First-principles data

Ti(OtBu)4 adsorbed on bare Cu(111), coverage 0.67 per nm², intact
functional: r2SCAN+rVV10
minimum nonbonded H(ads)···Cu(surf) distance: 2.38 Å
largest change in Ti–O bond distance upon adsorption: -0.014 Å